DFT results

When Sc3Co2ZnIn3 (P-62m) is calculated with r2SCAN meta-GGA, the magnetic moment per atom is 0.0 μ_B/atom.